DFT results

Task: estimate the r2SCAN result for scandium iridium germanide (ScIrGe) (Pnma, orthorhombic).
Answer: formation energy -1.03 eV per atom

Q: What does r2SCAN give for SrSeO4 (Cmcm, orthorhombic)?
A: The formation energy is -1.84 eV per atom.
Experiment gives SrSeO4 (P21/c) a formation enthalpy of -1143 kJ/mol (298 K).

Task: estimate the r2SCAN result for Fe5Ga2Al (I4/mmm).
Answer: formation energy -0.07 eV per atom

Q: What does r2SCAN give for Mg3InSn intermetallic (P21/m, monoclinic)?
A: The formation energy is -0.06 eV per atom.

Task: estimate the r²SCAN+rVV10 result for RbLiTlBi intermetallic (R3m, rhombohedral).
Answer: formation energy -0.41 eV per atom

Task: estimate the r²SCAN+U result for cesium neptunium fluoride (Cs3NpF6) (C2/m, monoclinic).
Answer: formation energy -3.39 eV per atom

Task: estimate the r2SCAN result for Ca6Si2ON (Fm-3m).
Answer: formation energy -1.22 eV per atom

Q: What does r²SCAN+U give for calcium tantalum tungsten oxide (Ca2TaWO6) (R3, rhombohedral)?
A: The formation energy is -2.98 eV per atom.

Task: estimate the r2SCAN result for rubidium manganese hydride (Rb3MnH8) (P63mc, hexagonal).
Answer: formation energy -0.17 eV per atom

Task: estimate the r2SCAN result for Rb2Zn(CO3)2 (C2/m).
Answer: formation energy -1.71 eV per atom

Task: estimate the r2SCAN result for Zr2Pd5Pt intermetallic (Pbam, orthorhombic).
Answer: formation energy -0.88 eV per atom

Q: What does r2SCAN give for lanthanum nickel platinum silicide (La2Ni3PtSi4) (P-4m2, tetragonal)?
A: The formation energy is -0.88 eV per atom.